Computed values

TM run on Cd2RaP2 in #164 finished: m_h* (harmonic average over directions) = 0.170 m_0
PBEsol run on W2Zr2N3 in #12 finished: mean density of states in a window of roughly ±0.2 eV centred on E_F = 0.254 states/eV per atom
MACE-MPA-0 (machine-learned potential) run on ordered Cu2HgSn0.5Ge0.5Se4 in #38, [010], [100] shear strain component = +0.75% finished: elastic strain energy = 0.041 meV per atom, shear stress τ = 0.070 GPa
rSCAN run on Ni2VSi3 in #115 finished: mean density of states in a window of roughly ±0.4 eV centred on E_F = 0.597 states/eV per atom
LDA run on CuUKSe3 in #63 finished: formation energy = -0.96 eV per atom
r2SCAN+rVV10 run on MnAl6Pb2 in P-62m finished: cell volume per atom = 19.5 Å^3/atom
SCAN run on RuIr in P-3m1, -3% biaxial strain in the (0001) plane (remark: doubtful: the average over energy may be far from the value at the Fermi level itself, and can even change the other way) finished: mean density of states in a window of roughly ±0.2 eV centred on E_F = 0.803 states/eV per atom
PBEsol run on Pt3PdGeSi3 in #146, lattice parameters set to PdNi3GeSi3 values finished: calculated energy gap = 0.00 eV
TPSS run on Cu6MnCr in #123 (remark: not the ground state) finished: mean density of states in a window of roughly ±0.2 eV centred on E_F = 0.523 states/eV per atom, spin polarization around the Fermi energy = -46.89 %, maximum local spin moment = 3.720 μ_B
PET-OMat-S (machine-learned potential) run on SnCdPb2Te4 in #67 finished: bulk modulus B = 40 GPa
r2SCAN+D3(BJ) run on α-N in #205 (remark: doubtful) finished: cell volume per atom = 21.5 Å^3/atom
rVV10 run on WVS2Se2 in P-6m2 finished: mean density of states in a window of roughly ±0.2 eV centred on E_F = 0.404 states/eV per atom, spin polarization around the Fermi energy = -53.52 %, shear modulus (VRH average) = 31.15 GPa, E_Hill = 77.80 GPa, single-crystal elastic constant C11 = 174.2 GPa, single-crystal elastic constant C12 = 42.24 GPa
GAM run on PbAlFe14 in #65, lattice parameters set to Fe14AlGe values finished: net magnetic moment μ = 2.16 Bohr magnetons per atom
HSE06 run on ordered Zn0.5Hg0.5S0.25Se0.75 in #156, biaxial ε_∥ = +1.6%, (0001) plane finished: calculated energy gap = 0.81 eV
HSE06+D3 run on CO2 in #60 finished: lattice parameter along the a axis = 4.866 angstrom, unit-cell edge length b = 6.423 angstrom, unit cell dimension c = 5.954 angstrom, crystallographic density D_x = 1.571 g/cm3, mean nearest-neighbor separation = 1.162 angstrom, distance from oxygen to the closest atom in its first coordination shell = 1.162 angstrom; vs observed: CO2 (solid, Pa-3): density = 1557 kg/m³ (198 K)
r2SCAN+SOC run on In2Zn2Au2Sc3 in #8 finished: formation energy = -0.62 eV per atom